DFT results

Compound  Symmetry  Functional  Result
Sc12Fe6In  Im-3, No. 204  r²SCAN  mean atoms-in-molecules (AIM) charge on Sc 1.20 e; mean atoms-in-molecules (AIM) charge on Fe -1.91 e; mean atoms-in-molecules (AIM) charge on In -2.70 e
C15H15IN2O4  Cc, No. 9  r2SCAN+rVV10  mean atoms-in-molecules (AIM) charge on C 0.22 e; mean atoms-in-molecules (AIM) charge on H 0.21 e; mean atoms-in-molecules (AIM) charge on O -1.23 e; mean atoms-in-molecules (AIM) charge on N -0.86 e; mean atoms-in-molecules (AIM) charge on I 0.13 e
Y(CN2)F  P21/m, No. 11  r²SCAN  computed minimum direct band gap 3.73 eV
Y2Co2SiC  Immm, No. 71  r²SCAN  volume scaling exponent of the magnetic moment 3.16; inverse volume compressibility 121 GPa